reduced-density amorphous InGaZnO4 (ρ = 4.75 g cm⁻³), In atom (bonded to 6 O; 3.79 Å from the defect) at an O vacancy (charge +2; the missing O was bonded to 2 Ga and 1 Zn; nearest metals Ga at 2.5 Å, Ga at 2.9 Å, Zn at 3.0 Å, Ga at 3.6 Å and In at 3.8 Å) / r²SCAN (remark: such values missed their lab check, which had only other elements; a learned potential made the glass) / C_Q (e²qQ/h) of ¹¹⁵In: -174 MHz / EFG asymmetry parameter η: 0.44